According to transition-state theory on RPBE//r2SCAN+rVV10, the reaction O-Mn(C5H5)* + H2 → O-MnH* + CpH (co-reactant's ligand exchange; following O-H* + MnCp2 → O-Mn(C5H5)* + CpH; the grafted Mn is bonded to one O and one OH of the surface) on α-cristobalite SiO2(101) with 4.9 single silanols per nm² (1.63 nm² cell) (remark: r2SCAN+rVV10 missed its lab check on barriers; a lower path may exist; a second program differs on some of this step's energies; the reference surface isn't in its lowest form; the reference surface relaxed to a lower form) has a base-10 logarithm of the per-site rate (s⁻¹, per free site) of barrier crossing from the gas at 1 Torr and 100 °C of -11.1, a base-10 logarithm of the per-site rate (s⁻¹, per free site) of barrier crossing from the gas at 1 Torr and 200 °C of -8.0, a base-10 logarithm of the per-site rate (s⁻¹, per free site) of barrier crossing from the gas at 1 Torr and 300 °C of -6.0 and a base-10 logarithm of the per-site rate (s⁻¹, per free site) of barrier crossing from the gas at 1 Torr and 400 °C of -4.6.